DFT results

According to r2SCAN ΔSCF, a niobium dopant on a zirconium site paired with a missing zirconium atom in baddeleyite (ZrO2) (charge -3, atom: O with 2 Zr at 1.93 to 2.02 Å, 2.1 Å from the defect) (remark: such values missed their lab check) has a core-level O 1s binding-energy shift (relative to the same site in the perfect crystal) of -1.35 eV, a core-level O 1s binding-energy shift (relative to the mean over O's sites in the perfect crystal) of -1.57 eV, an initial-state part of the O 1s shift (relative to the same site in the perfect crystal) of -1.22 eV and a final-state (screening) part of the O 1s shift (relative to the same site in the perfect crystal) of -0.13 eV. At the HSE06 ΔSCF on r2SCAN geometries level, an O atom (neighbours Ga at 1.88 Å (which has 4 O), In at 2.08 Å (4 O), In at 2.13 Å (4 O); 2.35 Å from the defect) at an O vacancy (charge 0; the missing O was bonded to 3 In and 1 Ga; nearest metals In at 1.6 Å, In at 2.0 Å, Ga at 2.4 Å, In at 2.4 Å and In at 3.7 Å) in a-In-Ga-O (cation ratio In:Ga = 1:1) (remark: not checked against measurements; a learned potential made the glass) shows a core-level O 1s binding-energy shift (relative to its element's mean in the defect-free film) of -0.11 eV. According to PBEsol ΔSCF on HSE06+D3(BJ) geometries, an O atom (bonded to 1 H at 0.96 Å and 2 Hf at 2.13 to 2.14 Å; 3.3 Å from the defect's centre; 1.5 Å into the amorphous HfO2 from the interface) at interstitial H (charge +1; 1.7 Å into the amorphous HfO2 from the interface) in a stack of monolayer WSe2 capped with amorphous HfO2 (remark: atoms' shifts narrowly missed their lab check; one small model of the interface; includes a wider rearrangement of the stack) has a core-level O 1s binding-energy shift (relative to the same atom without the defect) of 0.30 eV, an initial-state part of the O 1s shift (relative to the same atom without the defect) of 0.33 eV and a final-state (screening) part of the O 1s shift (relative to the same atom without the defect) of -0.03 eV. At the HSE06 ΔSCF level, an O atom (bonded to 2 Si at 1.62 to 1.65 Å with an angle of 137°; 3.8 Å from the defect's centre; 0.5 Å into the amorphous SiO2 from the interface) at a Si dangling bond (backed by three Si, a centre of the Pb family) (charge +1; 1.5 Å into the Si from the interface) in a stack of SiO2/Si(111) (remark: atoms' shifts narrowly missed their lab check; one small model of the interface) shows a core-level O 1s binding-energy shift (relative to the same atom without the defect) of 0.36 eV. According to r2SCAN ΔSCF on r2SCAN+rVV10 geometries, an O atom (in O3; bonded to O, and to C of the surface) of reacted O3 (turned into CH3O3 (with CH3 from the slab, on Si)) on amorphous SiO2 terminated with 2.1 OSiMe3 and 2.1 OH per nm² (surface concentration Γ = 0.69 nm⁻²) (remark: not checked against measurements; one small patch, and a learned potential made the glass; the surface is metastable, as it has a lower form; other products may be lower) has a core-level O 1s binding-energy shift (relative to O bonded to O in gaseous O3) of -2.97 eV, an initial-state part of the O 1s shift (relative to O bonded to O in gaseous O3) of -1.51 eV and a final-state (screening) part of the O 1s shift (relative to O bonded to O in gaseous O3) of -1.46 eV. According to r2SCAN ΔSCF on r2SCAN+rVV10 geometries, an O atom (bonded to Mo, and to Ga of the surface) of intact adsorbed MoO2Cl2 on clean (110)-oriented In0.5Ga0.5As surface (surface concentration Γ = 0.69 nm⁻²) (remark: not checked against measurements; the alloy is an ordered stand-in; less sure, as electrons probably drifted into a level that the hole pulls down) has a core-level O 1s binding-energy shift (relative to O bonded to Mo in gaseous MoO2Cl2) of -2.51 eV and a final-state (screening) part of the O 1s shift (relative to O bonded to Mo in gaseous MoO2Cl2) of -2.46 eV. At the LAK ΔSCF on r2SCAN geometries level, an O atom (neighbours Ga at 1.82 Å (which has 4 O), In at 2.07 Å (5 O), In at 2.19 Å (6 O)) in amorphous In-Ga-Zn oxide (In:Ga:Zn = 5:1:3) (defect-free, quenched sample 5) (remark: not checked against measurements; a learned potential made the glass) shows a core-level O 1s binding-energy shift (relative to its element's mean in the defect-free film) of 0.31 eV. According to PBEsol ΔSCF on HSE06 geometries, an O atom (bonded to 1 H at 1.02 Å and 2 Al at 1.77 to 1.83 Å; bonded to the added H; 4.1 Å into the amorphous Al2O3 from the interface) at interstitial H (charge +1; 4.9 Å into the amorphous Al2O3 from the interface) in a stack of HfO2 on Al2O3 (both amorphous) (remark: atoms' shifts narrowly missed their lab check; one small model of the interface) has a core-level O 1s binding-energy shift (relative to the mean line inside the amorphous Al2O3 without the defect) of 1.51 eV, an initial-state part of the O 1s shift (relative to the mean line inside the amorphous Al2O3 without the defect) of 1.01 eV and a final-state (screening) part of the O 1s shift (relative to the mean line inside the amorphous Al2O3 without the defect) of 0.50 eV. According to HSE06 ΔSCF on r2SCAN geometries, an O atom (neighbours Ga at 1.80 Å (which has 4 O), Ga at 1.84 Å (4 O), Zn at 1.96 Å (4 O)) in amorphous Ga-Zn oxide (Ga:Zn = 1:1) (defect-free, quenched sample 5) (remark: not checked against measurements; a learned potential made the glass) has a core-level O 1s binding-energy shift (relative to its element's mean in the defect-free film) of -0.08 eV. At the HSE06 ΔSCF on r2SCAN geometries level, an iridium dopant on a gallium site in beta-Ga2O3 in C2/m (charge 0, on the Ga site with 6 O at 1.94 to 2.07 Å, atom: O with 3 Ga at 1.88 to 2.06 Å and 1 Ir at 2.08 Å, 2.1 Å from the defect) (remark: such values missed their lab check) shows a core-level O 1s binding-energy shift (relative to the same site in the perfect crystal) of 0.27 eV and a core-level O 1s binding-energy shift (relative to the mean over O's sites in the perfect crystal) of 0.37 eV. At the LAK ΔSCF on r2SCAN geometries level, an O atom (neighbours Zn at 1.84 Å (which has 3 O), Zn at 1.96 Å (5 O), In at 2.13 Å (5 O)) in a-InGaZnO (In:Ga:Zn = 1:1:4) (pristine structure from quench run 5) (remark: not checked against measurements; a learned potential made the glass) shows a core-level O 1s binding-energy shift (relative to its element's mean in the defect-free film) of -0.22 eV. At the HSE06 ΔSCF level, an O atom (bonded to 1 Si at 1.62 Å and 1 Sb at 2.01 Å with an angle of 148°; bonded to the added Sb; 0.1 Å into the amorphous SiO2 from the Si/SiO2 interface at the channel's upper face) at a Si dangling bond (backed by two Si and one O) with Sb in place of the Si (charge 0; 0.3 Å into the Si from the Si/SiO2 interface at the channel's upper face) in a stack of HfO2/SiO2/(001) Si heterostructure (remark: atoms' shifts narrowly missed their lab check; one small model of the interface) shows a core-level O 1s binding-energy shift (relative to the mean line inside the amorphous SiO2 on the channel's upper face without the defect) of -1.93 eV.